Calculations on oxygen-vacancy–nitrogen complex near the interface of an amorphous Al2O3 film on amorphous InGaZnO4 (0.7 Å into the a-InGaZnO4 from interface 2) with r2SCAN meta-GGA (remark: one site in one model; the glass itself may hold the carrier; includes a wider rearrangement of the stack; an unsure charge correction; the same calculation in HSE06 missed its lab check) yield a transition level above valence band of amorphous InGaZnO4 (+3/+1) of 0.28 eV.
Calculations on interstitial Na at the coherent twin boundary on (111) in Si in Fd-3m (charge +1) with PBEsol on rescaled r2SCAN geometries (VASP) (remark: not checked against measurements) yield a segregation energy (on the lowest site in the fault, negative if bound) of -0.693 eV.
Calculations on the gas-phase dissociative ionization e⁻ + BuPO3H2 → CH3CH2CH2CH2PO2OH + H⁺ + 2 e⁻ (parent molecule: butylphosphonic acid) with ωB97M-V//ωB97X-D3(BJ) (remark: not checked against measurements) yield a thermochemical threshold energy at 0 K of 18.30 eV.
With transition-state theory on HSE06-D3(BJ)//r2SCAN+rVV10 with a CCSD(T) cluster correction, we obtain for the etch step (*N)2(*NH)GeF + HCl(g) → (*N)2GeClF···*NH2 (HCl adding across the Ge-N back bond (to *NH); Ge in place of the reacting Si atom) on β-Si3N4(0001) with 6.0 × 10¹⁴ NH2/cm² and 6.0 × 10¹⁴ NH/cm² (periodic slab with a lateral area of 1.50 nm²) (remark: r2SCAN+rVV10 missed its lab check on barriers; a higher saddle may lie on the way; a proton is already shared or passed in the adsorbed state) a log10 of the rate constant of crossing the barrier in s⁻¹ (from the adsorbed state, 25 °C) of -6.6, a log10 of the rate constant of crossing the barrier in s⁻¹ (from the adsorbed state, 250 °C) of 1.8 and a log10 of the rate constant of crossing the barrier in s⁻¹ (from the adsorbed state, 600 °C) of 6.4.
With PBEsol ΔSCF on r2SCAN+rVV10 geometries, we obtain for a Cl atom (bonded to 3 Ir of the surface) of reacted ClF3 (split into Cl (on Ir) and 3 × F (on Ir)) on Ir(111)-(2×2) with 0.25 ML of O in fcc sites (areal coverage of 0.98 per square nanometer) (remark: not checked against measurements; other products may be lower) a core-level Cl 2p3/2 binding-energy shift (relative to Cl bonded to 3 F in gaseous ClF3, after adding the adsorbate-free surface's work function) of -8.63 eV.
With ωB97M-V/SMD//B3LYP-D4 with no outer waters, we obtain for aqueous [Zn(OH)(H2O)5]⁺ (octahedral, singlet) a HOMO energy of -10.094 eV, a LUMO energy (may be a diffuse state) of 0.473 eV, a continuum solvation energy of -368.6 kJ/mol and a dipole moment (about the center of mass) of 8.09 D.
With r2SCAN meta-GGA, we obtain for Ar_i migration in cubic diamond (C) (path: the lowest for long-range travel, charge 0) (remark: a doubtful electronic state; this method missed its lab check) a migration barrier at a hydrostatic volume change of -1.5% of 2.597 eV, a migration barrier at a hydrostatic volume change of +1.5% of 2.495 eV, a migration barrier at -2% biaxial strain in the (001) plane in the most favourable orientation of 2.792 eV, a migration barrier at +2% biaxial strain in the (001) plane in the most favourable orientation of 2.469 eV, a migration barrier at -1% strain under uniaxial stress along [110] in the most favourable orientation of 2.537 eV and a migration barrier at +1% strain under uniaxial stress along [110] in the most favourable orientation of 2.367 eV.
With r2SCAN+rVV10, we obtain for perovskite-structured LaScO3 ((111) epitaxial film at a biaxial misfit strain of -2%, P21/c phase, pseudocubic axes chosen so that a ≤ b ≤ c) (remark: this method missed its lab check; r2SCAN+rVV10 missed a lab check of how strain shifts anatase's soft mode) a soft-mode frequency along a of 152 cm-1, a soft-mode frequency along b of 173 cm-1, a soft-mode frequency along c of 173 cm-1, a soft-mode share of the ionic permittivity along a of 0.52, a soft-mode share of the ionic permittivity along b of 0.27 and a soft-mode share of the ionic permittivity along c of 0.27.
Calculations on gaseous WOBr2⁻ (doublet, anion of: dibromooxotungsten) with ωB97X-D3(BJ) yield a W-O distance of 1.685 Å, a W-Br distance (center to ligand) of 2.464 Å, a Br-W-Br angle of 129 degrees and a Br-W-O angle of 115 degrees.
Calculations on the gas-phase dissociation CHFI⁺ → CFI + H⁺ with ωB97M-V//ωB97X-D3(BJ) (remark: not checked against measurements) yield a dissociation energy at 0 K of 8.71 eV.
Calculations on the gas-phase reaction Si(NMe2)3(NiPr2) → SiH(NMe2)3 + iPrN=CMe2 with transition-state theory on r2SCAN-D4//PBE0-D3(BJ) (remark: not checked against measurements) yield a log10 of the high-pressure rate constant in s⁻¹ (200 °C) of -19.4, a log10 of the high-pressure rate constant in s⁻¹ (300 °C) of -13.8 and a log10 of the high-pressure rate constant in s⁻¹ (400 °C) of -9.8.
With transition-state theory on optB88-vdW//r2SCAN+rVV10, we obtain for MoCl5 adsorbed on a full inhibitor layer of aniline (bound by aniline + OH* → C6H6N* + H2O; 4.2 per nm²) on Cu native-oxide surrogate, Cu2O(100) with 5.6 bridging OH per square nanometer (A = 1.43 nm², P = 10 Pa) (remark: not checked against measurements; the adsorbed precursor is ionized, so this holds only at about one per cell; with estimated vibrations) a log10 of the equilibrium fractional coverage by the intact molecule, ignoring reactions (400 °C) of -6.2.
Calculations on the gas-phase reaction HfCl3(OAc) → HfCl3 + OAc with a collision-limit estimate on ωB97M-V//PBE0-D3(BJ) (remark: not checked against measurements) yield a log10 of an upper bound on the high-pressure rate constant in s⁻¹ (200 °C) of -41.5, a log10 of an upper bound on the high-pressure rate constant in s⁻¹ (300 °C) of -30.9 and a log10 of an upper bound on the high-pressure rate constant in s⁻¹ (400 °C) of -23.4.
With HSE06 ΔSCF on r2SCAN+rVV10 geometries, we obtain for a C atom (bonded to 3 H and C) of intact adsorbed Si(nPr)Cl3 on amorphous Al2O3 with 7.2 OH per nm² (coverage 0.90 per nm²) (remark: not checked against measurements; one small patch, and a learned potential made the glass; the surface is metastable, as it has a lower form; at best metastable, as a reacted form is lower; a bond of the surface opens) a core-level C 1s binding-energy shift (relative to C bonded to 3 H and C in gaseous Si(nPr)Cl3) of -1.01 eV.
Calculations on the Ni(111) slab with adsorbed Al(acac)(CH3)2 (acac: acetylacetonate) with rev-vdW-DF2 (remark: this method missed its lab check; some starts fell apart, so it may be short-lived) yield an adsorption energy (negative if bound) of -1.32 eV and a formation energy (against Al(s), CH4(g), H2O(g) and H2(g)) of 3.35 eV.
Calculations on interstitial Zn in beta-Ga2O3 in C2/m with r2SCAN meta-GGA yield a distance from the Zn atom to its nearest neighbour, O (charge +2) of 1.83 Å.